Computed values

GGA-PBEsol gives FeLiP in P4/nmm an E_f of -0.72 eV atom⁻¹.
PBE+U gives MnAgPO4 in P-1 an E_f of -2.13 eV atom⁻¹.